Calculated properties

## (0001)-oriented β-Si3N4 with surface concentrations of 6.0 × 10¹⁴ NH2/cm² and 6.0 × 10¹⁴ NH/cm², C atom (in C3H7Cl2Si; bonded to 2 H, C and Si) of the adsorbed product of the step N-H* + Si(nPr)Cl3 → N-Si(nPr)Cl2* + HCl, adsorption density 0.67 nm⁻²
r2SCAN on r2SCAN+rVV10 geometries results
remark: the product may have lower forms
C Bader charge (ground state): -0.72 e
Q_Bader of C (final state, incl. core-hole charge): -1.41 e
Bader electrons gained by the adsorbate upon core-hole creation (overestimates the charge transfer): 0.11

## rutile MgF2 [P42/mnm], Sc on Mg's site
r2SCAN with HSE06 band edges results
remark: this method missed its lab check
max. stable charge state q: 1 e
lower end of the stable charge-state range: 0.00 e

## gas-phase dissociative ionization e⁻ + ZrF4(OMe2) → ZrF4 + Me2O⁺ + 2 e⁻
PBE0-D3(BJ)//ωB97X-D3(BJ) results
remark: not checked against measurements
reaction threshold energy from thermochemistry at 0 K: 10.37 eV

## monoclinic ZrO2, space group P21/c, with La on 6.25% and Ta on 6.25% of cation sites, on a (001) polar-phase template at 0% epitaxial strain, in its own energetically favored orientation, one Zr28La2Ta2O64 quasirandom configuration
r2SCAN meta-GGA results
remark: not checked against measurements
theoretical band gap (counting any defect levels): 4.01 eV

## a-InZnO (In:Zn = 1:2), Zn atom (neighbours O at 1.92, 1.97, 1.97 and 2.22 Å; nearest metal Zn at 2.59 Å; 3.13 Å from the defect) at interstitial H (charge +1; as a hydroxyl; nearest metals Zn at 2.5 Å, Zn at 2.5 Å, In at 2.7 Å, In at 2.9 Å and Zn at 3.1 Å)
r2SCAN ΔSCF results
remark: not checked against measurements; a learned potential made the glass; includes a lasting rearrangement of the glass; without the cell's charged background, about 0.2 eV higher per unit of positive charge
E_B(Zn 2p) − ⟨E_B(Zn 2p, defect-free film)⟩: 0.55 eV

## CO adspecies on the Si termination of NiSi2(111)
rev-vdW-DF2 results
remark: this method missed its lab check
binding energy to the surface (negative if bound): -0.26 eV
formation energy relative to CH4(g), H2O(g) and H2(g): 2.49 eV

## unsupported 12-cation-layer ZrO2 (110) slab cleaved from the tetragonal P42/nmc phase, indices based on a 3.6 × 3.6 × 5.2 Å unit cell, bare surfaces
one-shot HSE06 on r2SCAN+rVV10 orbitals and geometries results
remark: not checked against measurements
bulk energy of the parent phase with respect to monoclinic P21/c bulk: 96.6 meV per cation

## hydroxylated β-Ga2O3(010) surface with 5.8 terminal and 5.8 bridging OH groups per nm², Ga atom (in C2H6Ga; bonded to 2 C, and to 2 O of the surface) of the adsorbed product of the step O-H* + GaMe3 → O-GaMe2* + CH4, adsorption density 0.73 nm⁻²
HSE06 ΔSCF on r2SCAN+rVV10 geometries results
remark: its lab check passed, but had no case like this; its calibration, in a metal, may not carry over; the product may have lower forms
Ga 2p3/2 XPS peak position on a binding-energy scale zeroed at the adsorbate-free surface's vacuum level and calibrated with one measured line: 1122.29 eV

## the gas-phase reaction In(iPr-amd)3 → In(iPr-amd)2 + iPr-amd, iPr-amd: N,N'-diisopropylacetamidinato
PBE0-D3(BJ) results
shortest In-N separation between the reactant's central atom and its leaving ligand: 2.250 Å
longest In-N(leaving ligand) distance in the reactant geometry: 2.266 Å
total Wiberg-Mayer bond order to the leaving ligand: 0.86
Σq_Bader over the atoms of the leaving ligand, reactant state: -0.60 e
D_e to unrelaxed fragments: 375 kJ/mol

## a-GaZnO (Ga:Zn = 1:5), Zn atom (bonded to 4 O; 3.61 Å from the defect) at an O vacancy (charge +2; the missing O was bonded to 4 Zn; nearest metals Zn at 1.9 Å, Zn at 2.4 Å, Zn at 2.7 Å, Zn at 2.8 Å and Ga at 3.1 Å)
r2SCAN meta-GGA results
remark: such values missed their lab check; a learned potential made the glass; includes a lasting rearrangement of the glass
⁶⁷Zn quadrupole coupling constant (C_Q): -19.4 MHz
asymmetry η_Q of the quadrupole coupling tensor: 0.48

## gas-phase reaction GaH2(OiPr) → GaH2 + OiPr
ωB97M-V//PBE0-D3(BJ) results
remark: not checked against measurements
bond dissociation enthalpy at 298 K: 394.7 kJ/mol
ΔG (298 K, 1 bar): 345 kJ/mol
ΔG (500 K, 1 bar): 311 kJ/mol
ΔG (700 K, 1 bar): 276 kJ/mol

## Pt(111) slab with a CH adsorbate layer, slab area 1.29 × 10⁻¹⁴ cm² per cell
rev-vdW-DF2 results
eΦ at an adsorbate coverage of 0.8 per nm²: 5.73 eV
mean Bader charge per adsorbate at 0.8 per nm²: -0.13 e
eΦ at an adsorbate coverage of 2.3 per nm²: 5.32 eV
mean Bader charge per adsorbate at 2.3 per nm²: -0.14 e
eΦ at an adsorbate coverage of 4.7 per nm²: 4.70 eV
mean Bader charge per adsorbate at 4.7 per nm²: -0.14 e

## quartz (silica) [P3221], C interstitial defect (C(i)), spin state with total moment 0 μB for defect charge +2 and 1 μB for defect charge +1
r2SCAN meta-GGA results
remark: the same atoms are lower as another defect; a lower electronic state was found; one charge is never the lowest (negative U); other motions may carry the capture; the carrier changes its orbital on the way; one vibration describes it poorly; such barriers missed their lab check, and real ones can be far lower
non-radiative electron-capture barrier by Marcus theory, starting from charge state +2: 0.27 eV

## Bi3Se4 [R-3m], structure optimized with r2SCAN
DFT (PBEsol) results
remark: without dispersion, so weakly bound layers or chains may lie too far apart
⟨v_F⟩: 5.91 ×10⁵ m/s

## polar orthorhombic (Pca2_1) ZrO2, Al on 6.25% of cation sites, Y on 6.25% of cation sites, compensating O vacancies on 3.12% of O sites, fully relaxed, single Zr28Al2Y2O62 SQS
r2SCAN+rVV10 results
remark: not checked against measurements; a more distorted form of the stress-free polar phase is lower
a-axis lattice parameter: 5.276 Å
lattice parameter b: 5.072 Å
c lattice parameter: 5.087 Å

## 4H-silicon carbide [P63mc], Fe interstitial defect (Fe(i)), lowest-energy configuration for each charge state
HSE06 hybrid DFT results
remark: not checked against measurements
ΔE_f (q = 0) at a hydrostatic volume change ΔV/V_0 = -1.5%: 214 meV
ΔE_f (q = 0) at a hydrostatic volume change ΔV/V_0 = +1.5%: -205 meV
E_form(ε_biax = -2%) − E_form(ε_biax = 0), (001) plane, q = 0: 559 meV
E_form(ε_biax = +2%) − E_form(ε_biax = 0), (001) plane, q = 0: -534 meV
strain-induced shift in formation energy for charge state q = 0, uniaxial stress along [100], ε = -1%: 106 meV
strain-induced shift in formation energy for charge state q = 0, uniaxial stress along [100], ε = +1%: -110 meV